{"formula": "VTiGe2Si2", "sg": "#5", "xc": "HSE06", "theoretical electronic band gap [eV]": 0.0}